When ZrPbO3 [Amm2] (+1.6% biaxial strain parallel to (001), zero out-of-plane strain) is calculated with LAK, the hole mass (harmonic mean over directions) is 0.692 m_e, the energy relative to the unstrained cell is 7.230 meV/atom and the mean in-plane stress, positive in tension is 5.016 GPa.
When WSnO5 [I4mm] (fixed TiWO5 cell) is calculated with PBEsol (remark: doubtful), the hole mass (harmonic mean over directions) is 1.401 m_e.
When CdZnSeTe [R3m] (+1.2% biaxial strain in the (10-10) plane) is calculated with r2SCAN, the volume is 29.1 Å³ per atom.
We ran MACE-MPA-0 (machine-learned potential) on Au2Sc [P6/mmm] (under 3 GPa pressure) and found that its bulk modulus is 104 GPa.
When Ge2SSe [Pmn21] ((010)-plane biaxial strain: -1.6%) is calculated with rev-vdW-DF2, the hole mass (harmonic mean over directions) is 0.247 m_e, the energy relative to the unstrained cell is 3.854 meV/atom and the mean in-plane stress, positive in tension is -1.739 GPa.
When Mg2GeSnN4 [Pc] is calculated with PBE+D3(BJ), the volume is 13.0 Å³ per atom.
We ran PET-OMat-S (machine-learned potential) on Cu4Ag2PtNi [P4/mmm] and found that its volume is 13.6 Å³ per atom.
We ran GLLB-SC on CdZnSi2O6 [R3] and found that its mean electron mass is 0.37 electron masses.